DFT results

- Hf5Rh (space group C2/m): optPBE-vdW (remark: doubtful: it includes the strain energy of another functional's geometry) ΔHf -0.26 eV/atom